DFT results

When tetragonal Mg3AgFe2 in P4/mmm is calculated with PBEsol+SOC, the magnetic moment per atom is 0.75 Bohr magnetons per atom.
We ran PBEsol on tetragonal Ni2LaSb2 in I4/mmm and found that its enthalpy of formation is -0.69 eV/atom.
When monoclinic W6Mo2Nb2Ta in Cm ((100) in-plane biaxial strain of -1%) is calculated with PBEsol, the electronic DOS in a window of about ±0.4 eV centered on the Fermi energy is 0.443 states/eV per atom, the strain energy is 4.761 meV/atom and the mean biaxial stress (tension positive) is -4.894 GPa.
We ran r2SCAN on monoclinic Si5C in P2/m ((001) in-plane biaxial strain of -0.75%) and found that its calculated band-gap energy is 0.00 eV.